Computed values

interface between a-Hf2Ta2O9 and 4H-SiC by r2SCAN with hybrid band edges (remark: a learned potential made the glass; this method failed a lab check: barrier for electrons) -> conduction band offset (CBO, Hf2Ta2O9 relative to 4H-SiC) 0.532 eV
Pnma GeSe(001) on Fdd2 Ag2O3(010) by r2SCAN+rVV10 -> work per unit area to separate the interface into two free surfaces 3.34 J m⁻², minimum atom–atom distance between film and substrate 1.78 Å, interface dipole potential -1.46 eV
film of hexagonal BN (0001) on NaHF2 (01-12) by r2SCAN+rVV10 with HSE06 band edges -> hole barrier from BN into NaHF2 2.95 eV, electron barrier from NaHF2 into BN -0.95 eV
film of tetragonal GeO2 (101) on La2Si2O7 (001) by r2SCAN+rVV10 with HSE06 band edges -> hole barrier from GeO2 into La2Si2O7 -0.28 eV, electron barrier from La2Si2O7 into GeO2 -3.47 eV
ZrSe2 (0001)/PbPo (100) by r2SCAN+rVV10 -> work per unit area to separate the interface into two free surfaces 0.34 J m⁻², minimum atom–atom distance between film and substrate 3.58 Å, interface dipole potential 0.59 eV
film of InP (110) on ZnSnP2 (110) by HSE06 (remark: not checked against measurements) -> hole barrier from InP into ZnSnP2 -0.03 eV, electron barrier from ZnSnP2 into InP -0.36 eV
HfW2 (110)/Ga7Te10 (01-12) by r2SCAN+rVV10 -> minimum atom–atom distance between film and substrate 2.52 Å, interface dipole potential -0.84 eV
CdTe (110)/Er2O2Se (0001) by r2SCAN+rVV10 -> work per unit area to separate the interface into two free surfaces 0.34 J m⁻², minimum atom–atom distance between film and substrate 2.36 Å, interface dipole potential 0.39 eV
TmAu (100)/ZnGeP2 (100) by r2SCAN+rVV10 -> minimum atom–atom distance between film and substrate 2.56 Å, interface dipole potential -0.66 eV
NiSi (001)/MoO3 (100) by r2SCAN+rVV10 -> minimum atom–atom distance between film and substrate 1.62 Å, interface dipole potential -2.02 eV
AlF3 (11-20)/Sr3SiO (100) by r2SCAN+rVV10 -> work per unit area to separate the interface into two free surfaces 0.94 J m⁻², minimum atom–atom distance between film and substrate 2.40 Å, interface dipole potential 3.97 eV
Lu on top of InP (100) by r2SCAN with HSE06 band edges (remark: this method failed a lab check: a barrier's change between two contacts on one III–V crystal; this method failed a lab check: a barrier's change between two nitrides or other such compounds on Si or Ge) -> Schottky barrier height for electrons 0.19 eV, Schottky barrier height for holes 1.15 eV
PtSn2 on top of AlP (110) by r2SCAN with HSE06 band edges (remark: this method failed its lab check) -> Schottky barrier height for electrons 0.89 eV, Schottky barrier height for holes 1.37 eV
Nd2O2S (0001)/hexagonal CdS (10-10) by r2SCAN+rVV10 -> work per unit area to separate the interface into two free surfaces 0.99 J m⁻², minimum atom–atom distance between film and substrate 2.24 Å, interface dipole potential -1.37 eV
TaN (10-10) [P-62m] on top of Fe2O3 (0001) by r2SCAN+rVV10 with HSE06 band edges (remark: this method failed a lab check: a barrier's change between two metals on one substrate) -> Schottky barrier height for electrons 0.91 eV, Schottky barrier height for holes 2.53 eV
film of AlGa3N4 (010) [wurtzite (11-20)] on tetragonal BaTiO3 (110) by r2SCAN+rVV10 with HSE06 band edges -> hole barrier from AlGa3N4 into BaTiO3 1.83 eV, electron barrier from BaTiO3 into AlGa3N4 2.27 eV
I4/mmm Ba3In2O6(001) on F-43m SiC(110) by r2SCAN+rVV10 with HSE06 band edges -> hole barrier from Ba3In2O6 into SiC -1.05 eV, electron barrier from SiC into Ba3In2O6 -1.16 eV
crystalline Nb3HfN4 on amorphous Al2O3 with 4.5 O/nm² between them by r2SCAN with HSE06 band edges (remark: a learned potential made the glass; doubtful) -> Schottky barrier height for holes 3.27 eV
NdScO3 (101)/BaTe3 (001) by r2SCAN+rVV10 -> work per unit area to separate the interface into two free surfaces 0.82 J m⁻², minimum atom–atom distance between film and substrate 2.41 Å, interface dipole potential -1.52 eV
TiSi (110)/AgGaTe2 (110) by r2SCAN+rVV10 (remark: this method failed a lab check: work of separation) -> work per unit area to separate the interface into two free surfaces 1.14 J m⁻²
Yb3Ge5 on top of GaAs (100) by r2SCAN with HSE06 band edges (remark: this method failed a lab check: a barrier's change between two contacts on one III–V crystal; this method failed a lab check: a barrier's change between two nitrides or other such compounds on Si or Ge) -> Schottky barrier height for electrons 0.21 eV, Schottky barrier height for holes 1.01 eV
HfN (100)/AlB2-type YSi2 (10-10) by r2SCAN+rVV10 -> work per unit area to separate the interface into two free surfaces 1.87 J m⁻², minimum atom–atom distance between film and substrate 2.10 Å, contact potential difference Φ(HfN) − Φ(YSi2) -2.40 eV
film of BP (100) on cubic GaN (100), coincidence cell 2 by r2SCAN+rVV10 with HSE06 band edges -> hole barrier from BP into GaN 2.00 eV
Ti3Al (10-10) on top of BaGeO3 (001) by r2SCAN+rVV10 with HSE06 band edges (remark: this method failed a lab check: a barrier's change between two metals on one substrate) -> Schottky barrier height for electrons -0.12 eV, Schottky barrier height for holes 5.63 eV
tetragonal YSi2 (001)/Cu2GeTe3 (010) by r2SCAN+rVV10 -> work per unit area to separate the interface into two free surfaces 1.07 J m⁻², minimum atom–atom distance between film and substrate 2.28 Å, contact potential difference Φ(YSi2) − Φ(Cu2GeTe3) -0.11 eV
Hf (10-11) on top of Ba2In2O5 (100) by r2SCAN+rVV10 with HSE06 band edges (remark: this method failed a lab check: a barrier's change between two metals on one substrate) -> Schottky barrier height for electrons -0.50 eV, Schottky barrier height for holes 2.67 eV
WO2 (100) with a Fe (110) overlayer by r2SCAN+rVV10 -> reversible work per unit area to separate the interface into two free surfaces 2.63 J m⁻², adhesion work (no more than twice the surface energy of the metal) 2.63 J m⁻², contact angle θ 94 °, equilibrium interface separation deq 1.66 Å
B in place of Si at the interface of NiSi(101) on Si(111), 1.95×10¹⁴ per cm² by r2SCAN (remark: an idealized interface; this method failed its lab check) -> interfacial segregation energy (Si bulk reference) -0.69 eV, energy of segregation to the interface from within NiSi -1.05 eV, ΔE for impurity transfer (bulk Si → bulk NiSi) 0.36 eV
NiP on 3C-SiC(110) by r2SCAN with HSE06 band edges (remark: this method failed its lab check) -> Schottky barrier height for electrons 0.35 eV, Schottky barrier height for holes 1.87 eV
F-43m GaSb(100) on P63cm GdInO3(10-10) by r2SCAN+rVV10 with HSE06 band edges (remark: 4f levels left out) -> hole barrier from GaSb into GdInO3 2.88 eV, electron barrier from GdInO3 into GaSb -0.04 eV
ZrSiSe (001)/Sr4As2O (001) by r2SCAN+rVV10 -> minimum atom–atom distance between film and substrate 3.13 Å, interface dipole potential 1.46 eV
bilayer MnI2 by r2SCAN+rVV10 -> energy per unit area required to separate the layers 0.201 J m⁻², in-plane interlayer spring constant per unit area (k∥) 8.8 GPa/nm, vertical separation Δz from the lower layer's top atom to the upper layer's bottom atom 3.532 Å